Crystal, Symmetry, lab value, Functional, DMC cohesive energy [eV atom⁻¹]
Be3As2 (beryllium arsenide), No. 137, -, diffusion Monte Carlo on cohesion (with LDA's fixed nodes), 3.33
SrBr2·2H2O, No. 12, -, diffusion Monte Carlo on cohesion (with LDA's fixed nodes), 3.69
tetragonal potassium azide, -, -, diffusion Monte Carlo on cohesion (with LDA's fixed nodes), 3.88
rhombohedral aluminium carbide, -, -, diffusion Monte Carlo on cohesion (with LDA's fixed nodes), 5.51
Mg4O9Sb2, No. 165, -, diffusion Monte Carlo on cohesion (with LDA's fixed nodes), 4.89
AsCa4OSb, No. 129, -, diffusion Monte Carlo on cohesion (with LDA's fixed nodes), 4.11
zinc-blende silicon carbide, -, cohesive energy = 6.34 eV per atom (β (cubic)), diffusion Monte Carlo on cohesion (with LDA's fixed nodes), 6.48
B4C, Cm, B4C (R-3m): cohesive energy = 3020 kJ/mol, diffusion Monte Carlo on cohesion (with LDA's fixed nodes), 6.49
BaBePH, P3m1, -, diffusion Monte Carlo on cohesion (with LDA's fixed nodes), 3.53
BeLiN, No. 14, -, diffusion Monte Carlo on cohesion (with LDA's fixed nodes), 4.26
ScOBr (scandium oxybromide), No. 59, -, diffusion Monte Carlo on cohesion (with LDA's fixed nodes), 5.62
Be2SeTe, No. 122, -, diffusion Monte Carlo on cohesion (with LDA's fixed nodes), 3.67